First-principles data

Compound & Space group & Case & Theory & Result \\
\hline
hexagonal TiNbCAs & #186 & - & DFT (r2SCAN) & average volume per atom 13.8 Å³/atom \\
hexagonal ZrAuZn & #194 & - & DFT-PBEsol & calculated band gap 0.00 eV \\
trigonal Cu₃AuSn₂ & #164 & - & PET-OMat-S (machine-learned potential) & E_f 0.07 eV per atom \\
rhombohedral InVO₂ & #166 & [0001]–[11̄00] shear strain: +4.5% & DFT (r2SCAN) & net magnetization 0.46 Bohr magnetons per atom \\
cubic Cr₂Co & #227 & - & optPBE-vdW & E_f 0.27 eV per atom \\
SrCaCuGa & R3m & - & DFT (r2SCAN) & ρ(300 K) 31.2 μΩ·cm \\
hexagonal Y₃TiB₈ & #191 & - & DFT (r2SCAN) & vt (polycrystal) 5.820 km s⁻¹; θD from elastic constants 848.9 K \\
orthorhombic NbGa & #63 & -1% (010) biaxial strain & DFT (r2SCAN) & calculated band gap 0.00 eV \\